Computed values

- Ti-Nb-Mo compound TiNbMo4 (Cmmm): LDA D(E) averaged from about 0.2 eV below to about 0.2 eV above EF 0.587 states/eV per atom
- cesium technetium fluoride (Cs2TcF6) (P-3m1), (11-20) surface plane, 12.4 Å thick layer: PBEsol (remark: doubtful: the average over energy may be far from the value at the Fermi level itself, and can even change the other way) D(E) averaged from about 0.2 eV below to about 0.2 eV above EF 1.828 states/eV per atom
- Sr-La compound SrLa2 (P-3m1): r2SCAN+D4 D(E) averaged from about 0.2 eV below to about 0.2 eV above EF 1.366 states/eV per atom, Fermi velocity averaged over the Fermi surface 2.390 10⁵ m/s
- vanadium (V) (Im-3m): TM D(E) averaged from about 0.2 eV below to about 0.2 eV above EF 1.771 states/eV per atom, Fermi velocity averaged over the Fermi surface 3.944 10⁵ m/s
- W-Al compound WAl, (001) thin film, slab thickness ca. 12 Å, Miller indices {100} in the underlying cubic lattice, Si substitution at the outermost Al positions: WC D(E) averaged from about 0.2 eV below to about 0.2 eV above EF 0.406 states/eV per atom
- NbMo6 (R-3), (10-10) surface, 3.4 Å film: PBEsol D(E) averaged from about 0.2 eV below to about 0.2 eV above EF 1.329 states/eV per atom
- W-Al compound W2Al (P-3m1), (11-20) surface plane, 6.6 Å thick layer: HSE06 D(E) averaged from about 0.2 eV below to about 0.2 eV above EF 0.329 states/eV per atom
- Nb-Ir compound Nb7Ir6 (R-3m), (10-11) surface plane, 8.9 Å thick layer: LDA D(E) averaged from about 0.2 eV below to about 0.2 eV above EF 1.036 states/eV per atom
- InGa3N2Sb2 (Cm): HSE06 D(E) averaged from about 0.2 eV below to about 0.2 eV above EF 0.104 states/eV per atom
- NbCoP (P-62m), (10-10) surface, 5.2 Å film: HISS D(E) averaged from about 0.2 eV below to about 0.2 eV above EF 0.631 states/eV per atom
- Sc-Ru-Zn compound Sc2RuZn2 (I4/mmm), (1 1 0) surface plane, 4.5 Å thick layer: PBEsol (remark: doubtful) D(E) averaged from about 0.2 eV below to about 0.2 eV above EF 0.713 states/eV per atom
- SrRuAgP (P4/nmm), (100) surface, 6.0 Å film: r²SCAN D(E) averaged from about 0.2 eV below to about 0.2 eV above EF 0.543 states/eV per atom
- C1 N2 Nb2 Ti1 (I4/mmm): HSE06 D(E) averaged from about 0.2 eV below to about 0.2 eV above EF 0.270 states/eV per atom
- tantalum ruthenium oxide (TaRuO4) (I4_1md), (1 1 0) surface plane, 9.6 Å thick layer: PBEsol D(E) averaged from about 0.2 eV below to about 0.2 eV above EF 0.409 states/eV per atom, degree of spin polarisation around EF -13.27 %, largest local spin magnetic moment μ_spin 0.585 Bohr magnetons
- platinum telluride (Pt2Te) (P6_3/mmc): HSE06 D(E) averaged from about 0.2 eV below to about 0.2 eV above EF 0.397 states/eV per atom
- V-W-Fe compound V2WFe (Fm-3m): LDA D(E) averaged from about 0.2 eV below to about 0.2 eV above EF 0.673 states/eV per atom, Fermi velocity averaged over the Fermi surface 2.457 10⁵ m/s
- lithium yttrium copper phosphide (LiYCu2P2) (P-3m1): PBEsol D(E) averaged from about 0.2 eV below to about 0.2 eV above EF 0.080 states/eV per atom
- MgNi5P2 (Immm), (010) surface, 6.4 Å film: r²SCAN D(E) averaged from about 0.2 eV below to about 0.2 eV above EF 0.872 states/eV per atom
- Ta-W compound Ta5W2 (R-3m), (0001) surface plane, 13.0 Å thick layer: HISS D(E) averaged from about 0.2 eV below to about 0.2 eV above EF 0.892 states/eV per atom
- Sr-In compound SrIn8 (I4/mmm): PBEsol D(E) averaged from about 0.2 eV below to about 0.2 eV above EF 0.451 states/eV per atom, Voigt–Reuss–Hill shear modulus 13.13 GPa, Hill-averaged Young's modulus 35.54 GPa, C11 74.97 GPa, C12 19.76 GPa, C13 30.39 GPa
- Ti-Mo compound Ti4Mo3 (R-3m), (0001) surface plane, 12.8 Å thick layer: r²SCAN D(E) averaged from about 0.2 eV below to about 0.2 eV above EF 1.411 states/eV per atom
- Nb-Co-Sn compound Nb2Co3Sn (P6_3/mmc), (10-10) surface plane, 12.9 Å thick layer: LDA D(E) averaged from about 0.2 eV below to about 0.2 eV above EF 1.314 states/eV per atom
- strontium aluminum germanide (Sr3Al2Ge2) (Immm): HISS D(E) averaged from about 0.2 eV below to about 0.2 eV above EF 0.217 states/eV per atom
- cementite-type Cr3C(0 0 1) surface, 8.9 Å thick layer: r²SCAN D(E) averaged from about 0.2 eV below to about 0.2 eV above EF 0.729 states/eV per atom
- Mg-Y-Pd-Cu compound Mg3Y3PdCu2 (P-62m): v2-sregTM D(E) averaged from about 0.2 eV below to about 0.2 eV above EF 1.024 states/eV per atom
- Mg-La-Ru compound MgLaRu (P-62m), (10-10) surface plane, 12.5 Å thick layer: HSE06 D(E) averaged from about 0.2 eV below to about 0.2 eV above EF 0.444 states/eV per atom
- Ti2SbTe2 (R-3m), sheet, 3 layers: mBEEF D(E) averaged from about 0.2 eV below to about 0.2 eV above EF 0.571 states/eV per atom
- Mg-Ag-Cu compound Mg3AgCu2 (P4/mmm), (1 1 0) surface plane, 4.4 Å thick layer: LDA (remark: doubtful) D(E) averaged from about 0.2 eV below to about 0.2 eV above EF 0.456 states/eV per atom
- Mg3Y3PtSi2 (P-62m): HSE06 D(E) averaged from about 0.2 eV below to about 0.2 eV above EF 0.245 states/eV per atom
- Mg2ScSn3, (100) film, about 9 Å thick ({110} on the underlying tetragonal axes), with Zn for the outermost Mg: PBEsol D(E) averaged from about 0.2 eV below to about 0.2 eV above EF 0.562 states/eV per atom
- Ru4CuAl5 (P4/mmm), (110) surface, 8.5 Å film: r²SCAN D(E) averaged from about 0.2 eV below to about 0.2 eV above EF 0.630 states/eV per atom
- SnCoGe (F-43m), (110) surface, 18.7 Å film: r2SCAN+rVV10 (remark: doubtful: the k-mesh, or the interpolation on it, may be too coarse) D(E) averaged from about 0.2 eV below to about 0.2 eV above EF 0.576 states/eV per atom